Computed values

Formula	Symmetry	Functional	Atomic volume [Å³ per atom]
Cd3SSeTe	P3m1, No. 156	GGA-PBEsol	23.0